| formula | space group | case | method | remark | result |
|---|---|---|---|---|---|
| La2YScO6 | P21/c | +0.8% isotropic strain within the (001) plane | MACE-MPA-0+D3(BJ) (machine-learned potential) | - | energy relative to the unstrained cell 1.476 meV/atom; mean in-plane stress, positive in tension 2.057 GPa |
| CdHgZn3Se5 | Imm2 | +3% isotropic strain within the (001) plane | Stillinger-Weber (force field) | - | energy relative to the unstrained cell 12.98 meV/atom; mean in-plane stress, positive in tension 2.725 GPa |
| N-Nb2O5 | C2/m | -2.4% biaxial strain in the (001) plane | PBEsol | doubtful: the cell isn't fully relaxed | energy relative to the unstrained cell 19.94 meV/atom; mean in-plane stress, positive in tension -9.402 GPa |
| Sc3Ga2N5 | I-4m2 | -1.2% biaxial strain in the (001) plane | PET-MAD-S 1.6+D3(BJ) (machine-learned potential) | - | energy relative to the unstrained cell 2.206 meV/atom; mean in-plane stress, positive in tension -2.299 GPa |
| Ge2SnSiO8 | Pmmm | -1% uniaxial strain along [001] | MACE-MPA-0 (machine-learned potential) | - | energy relative to the unstrained cell 1.214 meV/atom; uniaxial stress, positive in tension -3.944 GPa |
| Sc2InGaO6 | R3 | ε = +1.5% along [11-20], all other strain components zero | PBEsol | - | energy relative to the unstrained cell 2.174 meV/atom; uniaxial stress, positive in tension 4.510 GPa |
| TaMoRh8 | Cmmm | -2% isotropic strain within the (001) plane | PET-OMat-S (machine-learned potential) | - | energy relative to the unstrained cell 12.65 meV/atom; mean in-plane stress, positive in tension -7.165 GPa |
| La2SnBr2 | R-3m | +2% biaxial strain in the (0001) plane, other dimensions held | r2SCAN+D3(BJ) | - | energy relative to the unstrained cell 6.801 meV/atom; mean in-plane stress, positive in tension 1.461 GPa |
| ZrSnS4 | P-4m2 | uniaxial [001] strain of -3% | PET-MAD-S 1.6+D3(BJ) (machine-learned potential) | - | energy relative to the unstrained cell 3.338 meV/atom; uniaxial stress, positive in tension -1.487 GPa |
| NaBaHgBi | F-43m | +1% isotropic strain within the (111) plane | PBEsol | - | energy relative to the unstrained cell 0.711 meV/atom; mean in-plane stress, positive in tension 0.427 GPa |
| CaCoNiGe2 | I-4m2 | -1% isotropic strain within the (001) plane | LDA | doubtful | energy relative to the unstrained cell 1.060 meV/atom; mean in-plane stress, positive in tension -1.389 GPa |
| CoNiP | P4/nmm | +3% isotropic strain within the (100) plane | MACE-MPA-0 (machine-learned potential) | - | energy relative to the unstrained cell 14.25 meV/atom; mean in-plane stress, positive in tension 6.510 GPa |
| PbZn3SSe3 | Pmm2 | uniaxial [010] strain of +1% | PBEsol | - | energy relative to the unstrained cell 0.130 meV/atom; uniaxial stress, positive in tension 0.203 GPa |
| Ta7Mo | P4/mmm | +2% isotropic strain within the (001) plane | optPBE-vdW | doubtful | energy relative to the unstrained cell 9.410 meV/atom |
| BaScAuTe3 | Cmcm | -2.4% isotropic strain within the (001) plane | PBEsol | - | energy relative to the unstrained cell 11.19 meV/atom; mean in-plane stress, positive in tension -2.708 GPa |
| PdCo2Pt5Ni2 | P2/m | uniaxial [100] strain of -2% | PET-OMat-S (machine-learned potential) | - | energy relative to the unstrained cell 4.151 meV/atom; uniaxial stress, positive in tension -4.841 GPa |